formula & symmetry & case & functional & result \\
\hline
monoclinic hafnium oxide & - & point defect Ti_Hf, zero net charge & HSE06 & distance from Ti to O (the 7th nearest O) 2.31 Å; stretching force constant between Ti and O (the 7th nearest O) -3.7 eV/Å² \\
α-gallium oxide & R-3c, No. 167 & point defect Ti_Ga, charge state +1 & HSE06 & distance from Ti to O (the 3 nearest O) 1.87 Å; stretching force constant between Ti and O (the 3 nearest O) 9.4 eV/Å²; distance from Ti to O (the 4th to 6th nearest O) 2.07 Å; stretching force constant between Ti and O (the 4th to 6th nearest O) 1.8 eV/Å² \\
bixbyite In2O3 & Ia-3 & Ti on In's site, C2-symmetric In site, charge +1 & PBEsol & distance from Ti to O (the 2 nearest O) 1.94 Å; stretching force constant between Ti and O (the 2 nearest O) 5.3 eV/Å²; distance from Ti to O (the 3rd to 4th nearest O) 1.97 Å; stretching force constant between Ti and O (the 3rd to 4th nearest O) 3.9 eV/Å²; distance from Ti to O (the 5th to 6th nearest O) 2.16 Å; stretching force constant between Ti and O (the 5th to 6th nearest O) 0.4 eV/Å² \\